Calculated properties

Calculations on a neutral vacant Bi site in half-Heusler MgNiBi [F-43m, No. 216] (Bi-rich) with r²SCAN (remark: ends as Ni on Bi's site beside a vacancy of Ni) yield a ΔE_f of 2.32 eV.

Calculations on the 193Ir Mössbauer spectrum of La2IrCu2 [C2/m, No. 12] with r²SCAN yield a ΔE_Q(Ir) of -5.26 mm/s, an electric field gradient V_zz at Ir of -31.2 ×10²¹ V/m² and an iridium electric field gradient (EFG) asymmetry parameter of 0.77.

Calculations on ScO [P63/m] with r²SCAN yield an interstitial electron count per f.u. of 0.03.

With r2SCAN+SOC, we obtain for Nb2Mn5AlB2 [P4/mbm, No. 127] a magnetic anisotropy constant K of 1.43 MJ/m³, a MAE of 0.26 meV per magnetic atom, a magnetic anisotropy field H_K of 4.9 T, a magnetic hardness parameter √(K/(μ₀M_s²)) of 1.82 and a theoretical (BH)_max of 108 kJ/m³.

Calculations on Ti4CoNi [P4/mmm, No. 123] with r²SCAN yield an interstitial electron count per f.u. of 0.38.

Calculations on NaLiTiS3 [P21/m, No. 11] with r2SCAN shifted to the HSE06 gap yield an optical absorption coefficient for vertical transitions at a wavelength of 589 nm of 10 per μm.

Calculations on the 197Au Mössbauer spectrum of Ba3AuAl4 [Pmmn, No. 59] with r²SCAN yield a ΔE_Q(Au) of -4.29 mm/s, an electric field gradient V_zz at Au of -38.5 ×10²¹ V/m² and a gold electric field gradient (EFG) asymmetry parameter of 0.57.

With r2SCAN+rVV10, we obtain for HgP2 [P-3m1, No. 164] an electric field gradient V_zz at Hg of 8.80 ×10²¹ V/m², a mercury electric field gradient (EFG) asymmetry parameter of 0.00, a Hg quadrupolar coupling constant C_Q (absolute value) of 82.3 MHz and a maximum mercury nuclear quadrupole resonance (NQR) frequency of 41.2 MHz.

Calculations on MnPt2Ga2 [Pmmn, No. 59] with r2SCAN+SOC yield a m_orb(Mn) for M ∥ a of 0.020 Bohr magnetons and an orbital magnetic moment of manganese with spins along the b axis of 0.021 Bohr magnetons.

Calculations on hexagonal close-packed Os (0001) grown on rhombohedral LaSb5O12 (10-14) with r2SCAN+rVV10 (remark: this method failed a lab check: work of separation) yield a W_sep of 2.02 J m⁻².

With r²SCAN, we obtain for CeOs2Si2 [I4/mmm, No. 139] an electric field gradient V_zz at Os of 15.5 ×10²¹ V/m², an osmium electric field gradient (EFG) asymmetry parameter of 0.00, an Os quadrupolar coupling constant C_Q (absolute value) of 322 MHz and a maximum osmium nuclear quadrupole resonance (NQR) frequency of 161 MHz.

Calculations on CaNi2(O2)(PO4)2 [Fddd] with r2SCAN+U yield an electric field gradient V_zz at Ca of -0.66 ×10²¹ V/m², a calcium electric field gradient (EFG) asymmetry parameter of 0.41, a Ca quadrupolar coupling constant C_Q (absolute value) of 0.655 MHz, a maximum calcium nuclear quadrupole resonance (NQR) frequency of 0.138 MHz, an electric field gradient V_zz at Ni of 12.3 ×10²¹ V/m² and a nickel electric field gradient (EFG) asymmetry parameter of 0.21.

Calculations on TaFeNiIr [Pmmm, No. 47] with r²SCAN yield an Ir quadrupolar coupling constant C_Q (absolute value) of 118 MHz and a maximum iridium nuclear quadrupole resonance (NQR) frequency of 62.2 MHz.

With r2SCAN+rVV10 with HSE06 band edges, we obtain for the tetragonal GeO2 (100)/tetragonal PbClF (001) heterointerface (remark: this method missed its lab check) a conduction band offset (GeO2 relative to PbClF) of -1.82 eV.

Calculations on Ca2PtCuAl4 [Amm2, No. 38] with r²SCAN yield an electric field gradient V_zz at Pt of 13.6 ×10²¹ V/m², a platinum electric field gradient (EFG) asymmetry parameter of 0.72 and a copper electric field gradient (EFG) asymmetry parameter of 0.18.

Calculations on the 197Au Mössbauer spectrum of PtAuTeO6 [C2/c, No. 15] with r²SCAN yield a ΔE_Q(Au) of -1.39 mm/s, an electric field gradient V_zz at Au of -12.6 ×10²¹ V/m² and a gold electric field gradient (EFG) asymmetry parameter of 0.47.